PBEsol predicts that orthorhombic TaMoRh8 (Cmmm) (-2% biaxial strain parallel to (001)) has a DOS within ~0.2 eV of E_F of 1.064 states/eV per atom, a strain-induced change in total energy of 14.90 meV atom⁻¹ and an average of the two in-plane principal stresses (tension taken as positive) of -8.752 GPa.
PBEsol predicts that hexagonal Au2Sb3 (P6_3/mmc) has a DOS within ~0.2 eV of E_F of 0.482 states/eV per atom, a C11 of 99.77 GPa, a C12 of 95.37 GPa, a C13 of 79.49 GPa, a C33 of 105.5 GPa and a C44 of -4.20 GPa.
OFR2 gives orthorhombic RuCoNi2 (Imm2) (under uniaxial strain of +1.5% in the [001] direction) a DOS within ~0.2 eV of E_F of 1.212 states/eV per atom, an average band velocity magnitude at E_F of 2.493 10⁵ m/s, a spin polarisation near the Fermi level of -22.98 % and a largest on-site spin moment of 1.676 μB.
PBEsol gives cubic TiCrIrZn (F-43m) (-3% strain along [001], no Poisson relaxation) a DOS within ~0.2 eV of E_F of 0.277 states/eV per atom, an average band velocity magnitude at E_F of 2.251 10⁵ m/s, a spin polarisation near the Fermi level of -69.00 %, a largest on-site spin moment of 2.756 μB, a magnetocrystalline anisotropy K per atom (K > 0 for an easy axis) of -0.089 meV atom⁻¹ and a MCA energy density (+ easy axis, − easy plane) of -1.071 MJ/m³.
r2SCAN predicts that cubic ordered Hf0.5Zr0.5Co2 (F-43m) has a DOS within ~0.2 eV of E_F of 1.261 states/eV per atom.
HSE06 predicts that Bi4As3Se (Pm) has a DOS within ~0.2 eV of E_F of 0.302 states/eV per atom.
HSEsol predicts that delta-tungsten carbide (under uniaxial strain of -1.2% in the [1-100] direction) has a DOS within ~0.2 eV of E_F of 0.089 states/eV per atom, a strain-induced change in total energy of 3.471 meV atom⁻¹ and a uniaxial stress (tension positive) of -9.106 GPa.
PBEsol gives Cr2C (Pnnm) a DOS within ~0.2 eV of E_F of 0.867 states/eV per atom.
v2-sregTM predicts that tetragonal Ir8Pt (I4/mmm) has a DOS within ~0.2 eV of E_F of 1.004 states/eV per atom.
r2SCAN gives tetragonal Pt3Ni5 (I-4m2) (with the lattice vectors of Pt3Pd5) a DOS within ~0.2 eV of E_F of 1.332 states/eV per atom, a spin polarisation near the Fermi level of -81.38 % and a largest on-site spin moment of 1.011 μB.
BLYP gives tetragonal Nb5Cu (P4/mmm) a DOS within ~0.2 eV of E_F of 0.997 states/eV per atom.
PBEsol predicts that cubic Mo6IrRh (Pm-3) has a DOS within ~0.2 eV of E_F of 1.223 states/eV per atom.
r2SCAN gives Y2CoPt3Si4 (P-4m2) a DOS within ~0.2 eV of E_F of 0.386 states/eV per atom, a spin polarisation near the Fermi level of 6.91 %, a VRH shear modulus G of 63.71 GPa, an E_VRH of 168.8 GPa, a C11 of 244.1 GPa and a C12 of 86.94 GPa.
PBEsol+SOC predicts that orthorhombic ErFeC2 (Amm2) has a DOS within ~0.2 eV of E_F of 1.933 states/eV per atom, a largest on-site spin moment of 2.438 μB and a largest orbital moment magnitude on any atom of 3.711 μB.
r2SCAN-L predicts that rhombohedral SbBSe (R-3m) (+3% biaxial strain parallel to (0001)) has a DOS within ~0.2 eV of E_F of 0.145 states/eV per atom.
LDA predicts that WPdNi2Ge2 (P4mm) (+1.12% shear strain between [110] and [001]) has a DOS within ~0.2 eV of E_F of 0.765 states/eV per atom.